Calculated properties

Calculations on YMoO3 (Pnma, No. 62) with r2SCAN+U, Reuss's bound at 300 K yield a Reuss bulk modulus at 300 K by r2SCAN+U of 174.6 GPa.

With r2SCAN+U, Reuss's bound at 300 K, we obtain for MgMn2(PO4)2 (P-1, No. 2) a Reuss bulk modulus at 300 K by r2SCAN+U of 75.6 GPa.